{"compound": "α-Al2O3", "space_group": "R-3c", "system": "Zr on Al's site next to Zr on Al's site, charge +1, spin 1/2, about D3 symmetry, nucleus: Al with 6 O at 1.84 to 1.97 Å, 3.27 Å from the atom with the most spin, mean of 6 alike", "method": "DD-PBE0 on HSE06 geometries", "²⁷Al CQ [MHz]": 2.44, "∫(ρ↑ − ρ↓) dV over the atom's Voronoi cell [electrons]": 0.000}
{"compound": "w-aluminum nitride", "system": "N–Y defect pair (N_i–Y_Al), charge +1, spin 1, about C1 symmetry, nucleus: Al with 5 N at 1.85 to 2.30 Å, 2.3 Å from the atom with the most spin", "method": "r²SCAN on HSE06 geometries", "²⁷Al CQ [MHz]": 16.7, "∫(ρ↑ − ρ↓) dV over the atom's Voronoi cell [electrons]": 0.019}